Computed values

restructured bare β-Si3N4(0001) surface, one impact of a neutral 25 eV He atom, incident along the normal, on a line that passes 1.78 Å from N 0.8 Å below the top and 0.46 Å from Si 1.9 Å below the top, slab at 0 K, depths below the host's highest atom, negative above it | r2SCAN molecular dynamics (remark: the pseudopotentials make the closest collision's repulsion too low; one trajectory, not a mean) | PE gain (t = 11.3 fs): 9.27 eV | PE gain (t = 13.9 fs): 5.63 eV | PE gain (t = 21 fs): 7.62 eV | PE gain (t = 28.6 fs): 5.91 eV | PE gain (t = 35.6 fs): 5.32 eV | PE gain (t = 42.5 fs): 4.74 eV
Ga dangling bond back-bonded to three N atoms near the interface of Si3N4 on the polar faces of GaN, 0.6 Å into the GaN from interface 1, the Ga face, (0001), of GaN against Si3N4, total charge 0, reaction: Ga• + HF → Ga-F + H | RPBE (remark: one path at one site in one model; the released atom ends up bonded, not free; an end point may not be fully relaxed; more than one step, with one saddle converged; not checked against measurements) | energy at the top of the minimum-energy path relative to the unreacted neutral dangling bond and isolated HF: 1.43 eV
wurtzite AlN, substitutional scandium impurity at the aluminum site adjacent to a nitrogen vacancy defect, charge -2, spin 1/2, about C1 symmetry, nucleus: Sc with 3 N at 2.13 to 2.18 Å, part of the defect and with the most spin | r2SCAN on HSE06 geometries | net unpaired spin inside the atomic Voronoi polyhedron: 0.359 electrons
amorphous oxide with a metal composition of In:Ga:Zn = 1:3:6, Zn atom (bonded to 4 O; to 5 O without the defect; 3.78 Å from the defect) at an O vacancy with one H 4.0 Å away (charge -1; as H on metal; the missing O was bonded to 2 Ga and 2 Zn; the metals nearest to the vacant site are Ga at 1.3 Å, Zn at 1.8 Å, Zn at 2.0 Å, Zn at 3.1 Å and Ga at 3.6 Å) | r²SCAN (remark: such values missed their lab check; a learned potential made the glass; metals trap two of the electrons, and in HSE06 such forms are almost never as stable as charge +1; includes a lasting rearrangement of the glass) | QCC C_Q for Zn-67: -13.4 MHz | η (EFG): 0.55